{"formula": "NiSb2", "sg": "Pnnm, #58", "case": "(100) face, terminated by half a plane of Ni over Sb", "xc": "r2SCAN", "tensile surface stress averaged over directions [N/m]": 0.9}
{"formula": "fluorite-type BaCl2", "case": "(111) face, terminated by Cl over Ba", "xc": "r²SCAN+rVV10", "tensile surface stress averaged over directions [N/m]": 0.7}